Relaxed structures from a DFT study of Ta on Si's site at the Frank partial of vacancy type in Si (Fd-3m)

They can include metastable forms and reference structures, such as a clean host or a free molecule. Learned potentials proposed many of the starting structures, and made any amorphous part.

The defect in the dipole's cell (Si615Ta, charge -1), relaxed in r2SCAN:
616
Lattice="21.269 -20.057 -2.2998 19.0102 20.057 1.6686 0 0 15.3992" pbc="T T T"
Si 34.026 -6.046 -0.58
Si 34.031 -3.648 -0.603
Si 36.27 -2.791 -0.611
Si 31.849 -7.053 -0.546
Si 29.626 -3.222 -0.54
Si 22.987 -13.387 -0.359
Si 23.019 -11.035 -0.364
Si 29.708 -10.598 -0.444
Si 25.249 -10.164 -0.391
Si 25.284 -7.807 -0.391
Si 20.736 -7.296 -0.357
Si 27.476 -6.811 -0.422
Si 20.737 -4.988 -0.354
Si 27.515 -4.441 -0.401
Si 16.358 -4.163 -0.351
Si 22.936 -4.211 -0.361
Si 18.641 -1.134 -0.396
Si 18.425 -17.281 -0.33
Si 20.7 -16.526 -0.341
Si 20.729 -14.176 -0.338
Si 16.173 -13.326 -0.296
Si 16.192 -10.962 -0.291
Si 18.474 -10.342 -0.327
Si 18.497 -8.022 -0.336
Si 14.024 -6.875 -0.294
Si 14.05 -4.54 -0.332
Si 22.777 -1.928 -0.308
Si 24.886 -1.112 -0.25
Si 11.758 -9.711 -0.193
Si 11.734 -7.322 -0.163
Si 24.917 1.159 -0.198
Si 7.358 -6.047 -0.082
Si 7.395 -3.63 -0.041
Si 9.667 -2.883 -0.047
Si 2.816 -0.377 0.048
Si 0.567 0.393 0.028
Si 27.207 1.349 -0.029
Si 7.319 0.44 0.135
Si 9.559 -0.346 0.246
Si 32.984 -0.439 1.242
Si 30.754 0.329 1.175
Si 32.916 -2.879 1.337
Si 13.209 -1.364 1.268
Si 39.7 -0.379 1.317
Si 37.453 0.391 1.303
Si 30.726 -6.353 1.404
Si 30.756 -3.939 1.379
Si 15.49 -1.138 1.418
Si 30.607 2.891 1.393
Si 32.874 3.647 1.376
Si 32.909 6.069 1.414
Si 26.363 -13.26 1.54
Si 26.39 -10.885 1.529
Si 28.573 -9.89 1.493
Si 28.611 -7.505 1.491
Si 24.122 -7.136 1.54
Si 26.317 -3.856 1.534
Si 15.473 1.128 1.497
Si 28.545 7.375 1.505
Si 28.516 9.757 1.53
Si 21.855 -17.288 1.581
Si 24.114 -16.49 1.572
Si 17.308 -14.128 1.621
Si 24.133 -14.128 1.564
Si 19.586 -13.425 1.594
Si 19.617 -11.085 1.594
Si 21.871 -10.316 1.567
Si 15.104 -10.095 1.642
Si 21.895 -7.983 1.564
Si 15.108 -7.749 1.627
Si 17.397 -7.241 1.591
Si 17.425 -4.943 1.578
Si 24.127 -4.807 1.555
Si 19.643 -4.224 1.572
Si 12.977 -3.649 1.591
Si 19.624 -1.918 1.554
Si 21.764 -1.148 1.609
Si 21.745 1.154 1.64
Si 17.586 1.946 1.553
Si 23.945 4.184 1.631
Si 26.245 4.57 1.596
Si 19.563 5.003 1.644
Si 26.26 6.908 1.59
Si 21.78 8.043 1.635
Si 21.795 10.363 1.64
Si 24.073 10.998 1.604
Si 24.09 13.356 1.621
Si 12.831 -10.646 1.715
Si 26.091 -1.561 1.683
Si 23.895 1.908 1.716
Si 17.367 4.221 1.662
Si 12.78 4.415 1.734
Si 19.545 7.311 1.661
Si 14.991 7.802 1.71
Si 15.019 10.163 1.716
Si 17.246 11.042 1.684
Si 17.274 13.395 1.686
Si 19.53 14.189 1.663
Si 19.559 16.54 1.673
Si 21.832 17.298 1.663
Si 8.414 -6.986 1.829
Si 10.661 -6.363 1.787
Si 10.671 -3.944 1.835
Si 12.801 6.793 1.752
Si 10.559 10.598 1.773
Si 3.974 -3.543 1.911
Si 6.248 -2.799 1.902
Si 3.992 2.801 1.948
Si 10.698 3.143 1.932
Si 6.229 3.66 1.937
Si 6.236 6.054 1.912
Si 8.415 7.054 1.879
Si 6.198 -0.386 2.034
Si 27.717 0.14 1.999
Si 3.958 0.408 1.986
Si 10.589 0.677 2.229
Si 29.708 -0.685 3.024
Si 12.644 -0.11 3.136
Si 36.28 -2.792 3.245
Si 36.318 -0.397 3.222
Si 34.084 0.398 3.186
Si 31.865 -7.073 3.323
Si 34.036 -6.055 3.277
Si 34.049 -3.659 3.262
Si 29.591 -3.156 3.27
Si 34.019 2.814 3.287
Si 36.29 3.564 3.273
Si 29.712 -10.605 3.41
Si 27.474 -6.799 3.422
Si 27.506 -4.421 3.438
Si 16.475 -1.9 3.373
Si 14.278 1.583 3.434
Si 29.616 3.974 3.351
Si 29.617 6.397 3.397
Si 31.86 7.021 3.355
Si 18.433 -17.281 3.522
Si 20.705 -16.527 3.509
Si 20.73 -14.176 3.516
Si 22.987 -13.386 3.493
Si 23.02 -11.034 3.488
Si 18.473 -10.343 3.524
Si 25.249 -10.162 3.459
Si 18.495 -8.024 3.514
Si 25.284 -7.803 3.458
Si 20.735 -7.298 3.493
Si 20.733 -4.991 3.495
Si 14.043 -4.545 3.519
Si 16.349 -4.168 3.502
Si 22.933 -4.213 3.487
Si 22.765 -1.931 3.541
Si 18.618 -1.136 3.474
Si 18.552 1.165 3.5
Si 20.688 1.938 3.541
Si 27.308 3.69 3.531
Si 22.862 4.969 3.549
Si 25.163 7.798 3.506
Si 25.166 10.139 3.515
Si 27.442 10.685 3.467
Si 16.172 -13.327 3.555
Si 16.191 -10.963 3.56
Si 14.02 -6.879 3.558
Si 24.872 -1.11 3.595
Si 13.983 3.862 3.632
Si 20.649 4.244 3.567
Si 16.169 4.811 3.601
Si 16.16 7.14 3.625
Si 22.88 7.268 3.554
Si 18.384 7.992 3.595
Si 18.398 10.326 3.602
Si 13.877 10.885 3.647
Si 20.65 11.101 3.572
Si 13.901 13.263 3.641
Si 20.677 13.441 3.582
Si 16.129 14.136 3.616
Si 22.953 14.154 3.554
Si 16.148 16.5 3.613
Si 18.407 17.301 3.602
Si 11.756 -9.712 3.657
Si 11.73 -7.324 3.687
Si 24.844 1.157 3.688
Si 11.665 7.489 3.691
Si 11.698 9.88 3.691
Si 7.358 -6.046 3.769
Si 7.395 -3.63 3.811
Si 9.668 -2.883 3.804
Si 27.119 1.397 3.846
Si 9.558 6.321 3.802
Si 2.816 -0.378 3.901
Si 0.566 0.392 3.882
Si 7.367 2.876 3.865
Si 9.551 3.891 3.851
Si 7.321 0.44 3.982
Si 9.56 -0.347 4.093
Si 30.708 0.351 5.007
Si 13.204 -1.363 5.122
Si 32.95 -0.431 5.08
Si 30.716 -6.322 5.239
Si 30.729 -3.891 5.205
Si 32.906 -2.87 5.179
Si 39.694 -0.379 5.171
Si 37.443 0.39 5.162
Si 30.6 2.9 5.244
Si 32.873 3.646 5.228
Si 28.573 -9.883 5.338
Si 28.61 -7.494 5.333
Si 15.484 -1.139 5.281
Si 32.908 6.068 5.265
Si 28.546 7.357 5.343
Si 21.853 -17.287 5.434
Si 24.114 -16.489 5.424
Si 24.134 -14.126 5.415
Si 19.579 -13.428 5.446
Si 26.364 -13.257 5.39
Si 19.613 -11.088 5.445
Si 26.391 -10.881 5.379
Si 21.868 -10.317 5.417
Si 21.893 -7.984 5.415
Si 17.395 -7.243 5.442
Si 24.12 -7.136 5.39
Si 17.424 -4.944 5.429
Si 24.125 -4.807 5.403
Si 19.642 -4.226 5.423
Si 26.313 -3.852 5.382
Si 12.976 -3.65 5.443
Si 19.637 -1.919 5.411
Si 15.478 1.127 5.376
Si 26.224 4.628 5.42
Si 26.247 6.949 5.422
Si 28.519 9.746 5.373
Si 24.071 11.002 5.446
Si 17.3 -14.134 5.474
Si 15.101 -10.099 5.493
Si 15.106 -7.753 5.477
Si 26.063 -1.561 5.531
Si 21.781 -1.145 5.473
Si 21.664 1.156 5.485
Si 17.594 1.944 5.455
Si 17.361 4.22 5.517
Si 23.929 4.202 5.474
Si 19.554 5.002 5.498
Si 19.545 7.31 5.514
Si 21.78 8.041 5.488
Si 21.794 10.362 5.491
Si 17.246 11.041 5.534
Si 17.273 13.394 5.537
Si 24.09 13.359 5.468
Si 19.529 14.189 5.513
Si 19.557 16.539 5.524
Si 21.832 17.296 5.514
Si 12.827 -10.651 5.565
Si 10.66 -6.367 5.638
Si 23.785 1.933 5.555
Si 12.781 4.415 5.585
Si 12.801 6.795 5.604
Si 14.991 7.802 5.559
Si 15.018 10.164 5.566
Si 10.566 10.585 5.632
Si 8.415 -6.994 5.677
Si 10.67 -3.947 5.687
Si 8.417 7.05 5.731
Si 3.974 -3.546 5.762
Si 6.248 -2.798 5.752
Si 27.671 0.146 5.813
Si 3.959 0.408 5.835
Si 3.991 2.801 5.798
Si 10.697 3.144 5.782
Si 6.228 3.659 5.788
Si 6.236 6.053 5.763
Si 6.2 -0.386 5.882
Si 10.58 0.678 6.077
Si 29.644 -0.666 6.869
Si 12.628 -0.114 6.988
Si 34.036 0.39 7.044
Si 34.025 -6.046 7.126
Si 34.028 -3.652 7.113
Si 29.576 -3.133 7.116
Si 36.265 -2.791 7.095
Si 36.284 -0.397 7.074
Si 34.022 2.804 7.131
Si 36.288 3.558 7.118
Si 31.843 -7.04 7.173
Si 16.487 -1.897 7.227
Si 29.599 3.966 7.206
Si 29.609 6.389 7.248
Si 31.852 7.016 7.204
Si 22.987 -13.385 7.343
Si 23.02 -11.033 7.338
Si 29.709 -10.598 7.258
Si 25.249 -10.159 7.308
Si 25.285 -7.8 7.307
Si 20.733 -7.298 7.344
Si 27.474 -6.798 7.267
Si 20.735 -4.99 7.346
Si 27.509 -4.422 7.281
Si 22.935 -4.21 7.338
Si 18.634 -1.134 7.333
Si 14.253 1.583 7.289
Si 27.277 3.765 7.333
Si 25.15 7.82 7.347
Si 27.441 10.673 7.315
Si 18.422 -17.282 7.374
Si 20.698 -16.527 7.362
Si 20.729 -14.176 7.365
Si 16.154 -13.337 7.407
Si 16.183 -10.974 7.41
Si 18.467 -10.347 7.375
Si 18.493 -8.028 7.365
Si 14.019 -6.882 7.408
Si 14.046 -4.546 7.371
Si 16.354 -4.167 7.356
Si 22.795 -1.928 7.408
Si 18.616 1.167 7.392
Si 20.643 4.237 7.418
Si 22.848 4.962 7.403
Si 22.877 7.262 7.411
Si 18.385 7.994 7.447
Si 25.159 10.153 7.362
Si 20.651 11.102 7.423
Si 20.678 13.441 7.432
Si 22.955 14.149 7.406
Si 11.751 -9.721 7.508
Si 11.729 -7.33 7.538
Si 24.902 -1.093 7.476
Si 24.716 1.176 7.511
Si 26.952 1.507 7.522
Si 20.771 1.933 7.468
Si 13.983 3.865 7.485
Si 16.171 4.816 7.456
Si 16.16 7.144 7.476
Si 11.666 7.488 7.546
Si 18.399 10.327 7.453
Si 13.878 10.882 7.501
Si 13.903 13.26 7.5
Si 16.13 14.135 7.47
Si 16.149 16.499 7.47
Si 18.408 17.3 7.456
Si 7.358 -6.049 7.617
Si 11.7 9.878 7.552
Si 7.395 -3.632 7.659
Si 9.666 -2.884 7.653
Si 2.817 -0.379 7.749
Si 0.567 0.392 7.731
Si 7.367 2.875 7.716
Si 9.551 3.889 7.702
Si 9.559 6.319 7.655
Si 7.319 0.44 7.833
Si 9.557 -0.347 7.944
Si 32.89 -0.442 8.944
Si 30.602 0.316 8.91
Si 32.886 -2.872 9.039
Si 13.2 -1.365 8.97
Si 39.69 -0.379 9.015
Si 37.437 0.39 9.002
Si 30.698 -6.29 9.1
Si 30.689 -3.846 9.08
Si 15.479 -1.138 9.126
Si 30.592 2.842 9.077
Si 32.862 3.629 9.059
Si 32.885 6.046 9.114
Si 26.364 -13.257 9.239
Si 26.391 -10.881 9.227
Si 28.572 -9.879 9.188
Si 28.604 -7.49 9.185
Si 24.126 -7.125 9.239
Si 24.144 -4.792 9.247
Si 26.329 -3.824 9.219
Si 15.463 1.128 9.22
Si 26.172 4.683 9.218
Si 28.53 7.345 9.194
Si 28.516 9.736 9.227
Si 21.853 -17.288 9.282
Si 24.113 -16.49 9.272
Si 17.299 -14.132 9.32
Si 24.134 -14.128 9.263
Si 19.579 -13.426 9.294
Si 19.615 -11.086 9.293
Si 21.87 -10.313 9.267
Si 15.075 -10.128 9.342
Si 21.901 -7.978 9.263
Si 15.093 -7.773 9.327
Si 17.388 -7.251 9.292
Si 17.429 -4.949 9.281
Si 19.652 -4.221 9.276
Si 12.974 -3.651 9.292
Si 19.658 -1.912 9.266
Si 26.243 -1.504 9.344
Si 21.807 -1.134 9.335
Si 17.575 1.947 9.297
Si 23.911 4.162 9.319
Si 26.228 6.99 9.265
Si 21.782 8.044 9.341
Si 21.795 10.363 9.342
Si 24.074 10.994 9.307
Si 24.091 13.353 9.322
Si 12.791 -10.698 9.413
Si 21.85 1.169 9.408
Si 17.368 4.224 9.37
Si 12.78 4.414 9.437
Si 19.566 5.003 9.356
Si 19.546 7.311 9.366
Si 14.992 7.803 9.412
Si 15.02 10.164 9.419
Si 17.248 11.042 9.385
Si 17.276 13.394 9.389
Si 19.531 14.188 9.364
Si 19.56 16.539 9.375
Si 21.834 17.295 9.364
Si 8.414 -6.992 9.526
Si 10.66 -6.368 9.488
Si 10.669 -3.948 9.536
Si 12.803 6.792 9.455
Si 10.556 10.606 9.481
Si 3.975 -3.546 9.613
Si 6.249 -2.8 9.602
Si 27.538 0.525 9.559
Si 24.037 1.892 9.581
Si 3.992 2.801 9.648
Si 10.697 3.143 9.633
Si 6.229 3.66 9.637
Si 6.236 6.054 9.612
Si 8.415 7.054 9.579
Si 6.199 -0.387 9.732
Si 3.959 0.408 9.685
Si 10.579 0.677 9.927
Si 29.501 -0.587 10.84
Si 12.627 -0.115 10.838
Si 36.267 -2.791 10.941
Si 36.293 -0.398 10.917
Si 34.051 0.397 10.864
Si 31.849 -7.05 11.007
Si 34.026 -6.043 10.977
Si 34.029 -3.646 10.963
Si 29.485 -3.111 10.996
Si 34.002 2.807 10.973
Si 36.276 3.561 10.974
Si 29.571 3.819 11.026
Si 29.709 -10.597 11.106
Si 27.453 -6.812 11.115
Si 27.474 -4.445 11.138
Si 16.479 -1.9 11.07
Si 14.252 1.583 11.139
Si 27.077 3.717 11.126
Si 29.506 6.301 11.112
Si 31.78 6.942 11.052
Si 18.424 -17.283 11.22
Si 20.699 -16.528 11.21
Si 20.728 -14.179 11.212
Si 22.984 -13.39 11.191
Si 23.016 -11.04 11.186
Si 18.473 -10.337 11.221
Si 25.243 -10.17 11.156
Si 18.508 -8.013 11.212
Si 25.274 -7.815 11.155
Si 20.752 -7.272 11.191
Si 20.776 -4.955 11.192
Si 14.045 -4.548 11.217
Si 16.352 -4.169 11.202
Si 22.985 -4.152 11.184
Si 22.925 -1.848 11.234
Si 18.624 -1.136 11.171
Si 18.598 1.164 11.22
Si 25.161 7.798 11.229
Si 25.164 10.137 11.226
Si 27.441 10.676 11.164
Si 16.156 -13.335 11.25
Si 16.186 -10.968 11.258
Si 14.018 -6.884 11.256
Si 25.06 -0.984 11.286
Si 20.748 1.931 11.28
Si 13.983 3.864 11.335
Si 20.666 4.238 11.274
Si 16.17 4.816 11.306
Si 22.88 4.963 11.259
Si 16.16 7.144 11.327
Si 22.881 7.262 11.261
Si 18.385 7.995 11.298
Si 18.4 10.327 11.304
Si 13.876 10.888 11.349
Si 20.652 11.102 11.275
Si 13.898 13.267 11.347
Si 20.679 13.441 11.283
Si 16.127 14.137 11.317
Si 22.955 14.149 11.257
Si 16.146 16.501 11.315
Si 18.405 17.301 11.303
Si 11.752 -9.722 11.355
Si 11.729 -7.331 11.386
Si 25.532 1.286 11.378
Si 11.664 7.491 11.391
Si 11.697 9.882 11.392
Si 7.358 -6.049 11.468
Si 7.395 -3.632 11.509
Si 9.666 -2.885 11.503
Si 9.557 6.322 11.502
Si 2.816 -0.378 11.597
Si 0.565 0.392 11.577
Si 7.366 2.876 11.565
Si 9.55 3.891 11.551
Si 7.318 0.44 11.683
Ta 28.205 1.545 11.676
Si 9.555 -0.348 11.793
Si 13.199 -1.367 12.818
Si 32.944 -0.396 12.781
Si 30.675 0.333 12.798
Si 37.444 0.39 12.847
Si 30.708 -6.314 12.928
Si 30.705 -3.885 12.884
Si 32.882 -2.845 12.877
Si 39.695 -0.379 12.864
Si 32.845 3.625 12.916
Si 28.571 -9.879 13.036
Si 28.603 -7.489 13.029
Si 15.478 -1.139 12.973
Si 30.553 2.902 13.007
Si 32.882 6.047 12.96
Si 21.854 -17.287 13.132
Si 24.114 -16.49 13.123
Si 24.134 -14.127 13.113
Si 19.579 -13.428 13.14
Si 26.363 -13.257 13.089
Si 19.611 -11.089 13.141
Si 26.39 -10.881 13.076
Si 21.865 -10.321 13.114
Si 21.891 -7.989 13.113
Si 17.404 -7.235 13.139
Si 24.114 -7.15 13.089
Si 17.44 -4.936 13.124
Si 24.122 -4.826 13.108
Si 19.662 -4.215 13.116
Si 26.303 -3.9 13.099
Si 12.974 -3.653 13.14
Si 19.672 -1.908 13.089
Si 21.825 -1.137 13.137
Si 15.466 1.126 13.067
Si 17.578 1.945 13.135
Si 28.529 7.354 13.057
Si 28.515 9.742 13.071
Si 17.299 -14.131 13.167
Si 15.106 -10.092 13.191
Si 15.113 -7.746 13.175
Si 21.884 1.163 13.154
Si 24.084 1.886 13.16
Si 17.37 4.223 13.217
Si 23.949 4.167 13.181
Si 26.235 4.607 13.159
Si 19.568 5.004 13.201
Si 26.244 6.934 13.155
Si 19.548 7.311 13.216
Si 21.784 8.043 13.191
Si 21.796 10.362 13.193
Si 17.246 11.043 13.233
Si 24.075 10.993 13.161
Si 17.274 13.396 13.236
Si 24.091 13.352 13.174
Si 19.53 14.19 13.213
Si 19.558 16.54 13.223
Si 21.833 17.297 13.213
Si 12.833 -10.646 13.263
Si 10.66 -6.368 13.336
Si 26.108 -1.62 13.258
Si 12.778 4.417 13.284
Si 12.8 6.796 13.302
Si 14.989 7.805 13.259
Si 15.018 10.166 13.266
Si 10.559 10.6 13.323
Si 8.414 -6.993 13.376
Si 10.669 -3.949 13.385
Si 8.415 7.055 13.429
Si 3.974 -3.544 13.461
Si 6.248 -2.798 13.451
Si 3.959 0.409 13.534
Si 3.991 2.802 13.497
Si 10.696 3.143 13.482
Si 6.228 3.661 13.487
Si 6.236 6.055 13.461
Si 6.199 -0.386 13.583
Si 27.823 -0.053 13.586
Si 10.578 0.677 13.775
Si 29.759 -0.801 14.683
Si 12.625 -0.118 14.684
Si 34.081 0.395 14.729
Si 36.316 -0.398 14.767
Si 34.007 2.806 14.831
Si 36.28 3.562 14.818
Si 16.492 -1.894 14.911
Si 29.604 4.015 14.934
Si 31.857 7.022 14.904
Si 18.638 1.167 15.038
Si 14.245 1.582 14.98
Si 29.608 6.424 14.966
Si 27.442 10.676 15.014
Si 20.801 1.931 15.069
Si 27.31 3.661 15.074
Si 20.664 4.235 15.117
Si 22.875 4.956 15.103
Si 22.884 7.257 15.109
Si 25.164 7.79 15.084
Si 18.382 7.996 15.144
Si 25.167 10.132 15.076
Si 20.651 11.104 15.122
Si 20.678 13.443 15.131
Si 22.954 14.152 15.105
Si 13.982 3.865 15.181
Si 16.17 4.817 15.151
Si 16.158 7.145 15.174
Si 11.664 7.49 15.241
Si 11.697 9.881 15.24
Si 18.398 10.329 15.152
Si 13.876 10.884 15.198
Si 13.9 13.262 15.193
Si 16.128 14.137 15.166
Si 16.148 16.5 15.163
Si 18.406 17.301 15.152
Si 7.367 2.876 15.415
Si 9.55 3.891 15.401
Si 9.557 6.321 15.352
